Calculated properties

Calculations on monoclinic YbAg3P2S8 (C2/c) with r²SCAN yield a calculated band gap of 0.00 eV.